First-principles data

HSE gives the V(N)–Si(B) pair in c-BN (charge 0, spin 1, about C3v symmetry, nucleus: B with 4 N at 1.56 to 1.58 Å, 4.66 Å from the atom with the most spin, mean of 3 alike) (remark: in a test radical the isotropic part was over 25% off the all-electron value) a principal ¹¹B hyperfine value (smallest in size) of 2.40 MHz, a principal ¹¹B hyperfine value (middle in size) of 2.50 MHz, a principal ¹¹B hyperfine value (largest in size) of 4.04 MHz and a core-polarization part of the isotropic ¹¹B hyperfine coupling of -0.26 MHz.